{"formula": "Al4As6GaIn", "sg": "P3m1", "case": "neutral vacancy on the Al sublattice (site 4 of 4), 48-site supercell", "xc": "r2SCAN", "mean outward displacement of first-shell atoms from the defect site [Å]": -0.076, "largest atomic shift in the host crystal [Å]": 0.108}
{"formula": "AlB2-type HfB2", "sg": "P6/mmm", "case": "Ni substituting for Hf, 1 in 8", "xc": "HSE06", "substitution energy E_sub [eV]": 4.92}
{"formula": "PdAu2Cu2Zn2", "sg": "C2/m", "xc": "PET-OMAD-S (machine-learned potential)", "bulk modulus B [GPa]": 148}
{"formula": "AuLaPt3", "sg": "Imm2", "xc": "PET-MAD-S 1.6 (machine-learned potential)", "maximum phonon frequency at Γ (simulation cell) [1/cm]": 191.8}
{"formula": "Fe2RhTi (1 1 0)", "sg": "F-43m", "case": "slab thickness = 4.2 Å", "xc": "r2SCAN", "remark": "doubtful", "calculated band gap Eg [eV]": 0.00}
{"formula": "F6NbRb2", "sg": "P-3m1", "case": "O incorporated on the F sublattice, doped with 5.56% oxygen", "xc": "PBEsol", "remark": "doubtful: it relaxed to a cell whose proportions differ from the given one's by over 8%", "electronic density of states near the Fermi level (within about 0.4 eV) [states/eV per atom]": 0.711}
{"formula": "AuBaGe", "case": "(11-20) slab, ca. 9 Å thick, in the ordered crystal's own setting, outermost Ba sites occupied by Ca", "xc": "PBEsol", "mean nearest-neighbour (NN) spacing [Å]": 2.744, "height difference Δz between the highest and lowest atoms [Å]": 6.759, "nearest-neighbour separation between a substitutional atom and the host film [Å]": 3.224}
{"formula": "TaSe3", "sg": "P21/m", "case": "Pt substituting for Ta (site 2 of 2), 1 in 8", "xc": "TM", "electronic density of states near the Fermi level (within about 0.4 eV) [states/eV per atom]": 0.298}